Al3 Au1 Y2 Zn4 (P-4m2) / r2SCAN meta-GGA / interband ε2 (0.5 eV): 57 / interband ε2 (0.75 eV): 35 / interband ε2 (1 eV): 24 / interband ε2 (1.25 eV): 22 / interband ε2 (1.5 eV): 20 / interband ε2 (2 eV): 16
Ga4 La2 Mg1 Pt3 (P-4m2) / r2SCAN meta-GGA / interband ε2 (0.5 eV): 93 / interband ε2 (0.75 eV): 49 / interband ε2 (1 eV): 30 / interband ε2 (1.25 eV): 23 / interband ε2 (1.5 eV): 22 / interband ε2 (2 eV): 13
Mg3 Sc2 Zr2 (Cmmm) / r2SCAN meta-GGA / interband ε2 (3 eV): 11 / interband ε2 (5 eV): 3.3
BaTaS3 (Pm-3m) / r2SCAN meta-GGA / interband ε2 (3 eV): 11 / interband ε2 (5 eV): 4.3
Cu3 Pd1 Sn4 Sr2 (P-4m2) / r2SCAN meta-GGA / interband ε2 (3 eV): 9.1 / interband ε2 (5 eV): 6.1
Au2 Cu1 Mg3 (Cmmm) / r2SCAN meta-GGA / interband ε2 (0.5 eV): 55 / interband ε2 (0.75 eV): 27 / interband ε2 (1 eV): 25 / interband ε2 (1.25 eV): 29 / interband ε2 (1.5 eV): 27 / interband ε2 (2 eV): 13
NbMo2Si6 (C222) / r2SCAN meta-GGA / interband ε2 (3 eV): 21 / interband ε2 (5 eV): 22
Au1 Cu2 Ga2 (C2/m) / r2SCAN meta-GGA / interband ε2 (0.5 eV): 107 / interband ε2 (0.75 eV): 67 / interband ε2 (1 eV): 45 / interband ε2 (1.25 eV): 31 / interband ε2 (1.5 eV): 23 / interband ε2 (2 eV): 18
Nb1 Rh2 Sc1 (P4/mmm) / r2SCAN meta-GGA / interband ε2 (0.5 eV): 40 / interband ε2 (0.75 eV): 34 / interband ε2 (1 eV): 36 / interband ε2 (1.25 eV): 35 / interband ε2 (1.5 eV): 28 / interband ε2 (2 eV): 23
Ti3Te (Pm-3m) / r2SCAN meta-GGA / interband ε2 (3 eV): 10 / interband ε2 (5 eV): 7.8
YSc2SnN (P4/mmm) / r2SCAN meta-GGA / interband ε2 (3 eV): 13 / interband ε2 (5 eV): 9.5
V2MnB2 (P4/mbm) / r2SCAN meta-GGA / interband ε2 (0.5 eV): 82 / interband ε2 (0.75 eV): 47 / interband ε2 (1 eV): 43 / interband ε2 (1.25 eV): 39 / interband ε2 (1.5 eV): 30 / interband ε2 (2 eV): 27